Calculated properties

| formula | symmetry | case | method | remark | result |
|---|---|---|---|---|---|
| Ba2Pd3PtTl2In2 | Pm | (11-2) surface | RPBE | - | adsorption energy of O by RPBE 0.33 eV; adsorption energy of CO by RPBE -1.06 eV; adsorption energy of O less that of CO by RPBE 1.39 eV |
| NiGaSn | R3̄m | (0001) facet | RPBE | - | adsorption energy of O by RPBE 1.28 eV; adsorption energy of H2O by RPBE -0.05 eV; adsorption energy of O less that of H2O by RPBE 1.33 eV |
| FeGa | R-3m | (11-20) surface, slab: large | RPBE | - | adsorption energy of O by RPBE -0.11 eV |
| YCdGaGe | P3̄m1 | (0001) facet | RPBE | - | adsorption energy of O by RPBE 0.96 eV |
| Pt₁₄Te₂₅ | P3 | (0001) facet, slab: large | RPBE | relaxed again to a c axis 9% longer than its try's | adsorption energy of O by RPBE 1.78 eV |